AuBa₂CuO₄ (C2/m) was studied in SevenNet-l3i5 (machine-learned potential), where its softest optical mode frequency at q = 0 (negative if unstable) equals 20.08 cm^-1. Na2Li2SnO4 (C2/m) was studied in CAM-B3LYP, where its computed E_g^dir equals 6.874 eV. Within SevenNet-l3i5+D3(BJ) (machine-learned potential), Sc7GaN8 (I4/mmm) is found to have a heat of formation of -1.87 eV/atom. Within OFR2, Cl₆MoNa (R-3) is found to have a heat of formation of -1.20 eV/atom.